r2SCAN run on CInMo2 in R3m finished: density = 9.072 g cm⁻³, average nearest-neighbor distance = 2.331 angstrom, a = 3.095 angstrom, c-axis length = 21.09 angstrom, In-site bond length averaged over the 13 nearest neighbours = 3.070 angstrom
r2SCAN run on V2GaSi in P63/mmc finished: density = 5.529 g cm⁻³, average nearest-neighbor distance = 2.422 angstrom, a = 3.317 angstrom, c-axis length = 12.59 angstrom, V-site bond length averaged over the 6 nearest neighbours = 2.483 angstrom
r2SCAN run on AlCu3Ta in Cmcm finished: density = 9.913 g cm⁻³, average nearest-neighbor distance = 2.556 angstrom, a = 4.212 angstrom, b-axis lattice constant = 15.05 angstrom, c-axis length = 4.211 angstrom, Ta-site bond length averaged over the 14 nearest neighbours = 2.775 angstrom
PBEsol run on Cr5Mo4Fe in P4/mmm finished: density = 9.015 g cm⁻³, average nearest-neighbor distance = 2.549 angstrom, a = 2.973 angstrom, c-axis length = 14.58 angstrom, mean distance between the Cr site and its first-shell neighbors = 2.642 angstrom
r2SCAN run on LaCoO3 (lanthanum cobaltite) in R-3c finished: density = 7.405 g cm⁻³, average nearest-neighbor distance = 2.024 angstrom, a = 5.428 angstrom, c-axis length = 12.96 angstrom, Co-site bond length averaged over the 6 nearest neighbours = 1.928 angstrom; vs lab value: density 7.3 g/cm³ (perovskite, from unit-cell volume), a = 5.445, c = 13.093 Å (perovskite)
r2SCAN run on AgClO2Sr2 in R-3m finished: density = 4.358 g cm⁻³, average nearest-neighbor distance = 2.341 angstrom, a = 3.988 angstrom, c-axis length = 29.09 angstrom, Cl-site bond length averaged over the 6 nearest neighbours = 3.140 angstrom
r2SCAN run on In8N7Sb in P-4m2 finished: density = 6.788 g cm⁻³, average nearest-neighbor distance = 2.215 angstrom, a = 7.355 angstrom, c-axis length = 5.148 angstrom, N-site bond length averaged over the 4 nearest neighbours = 2.204 angstrom
r2SCAN run on AgF6Mn in R-3 finished: density = 4.579 g cm⁻³, average nearest-neighbor distance = 1.864 angstrom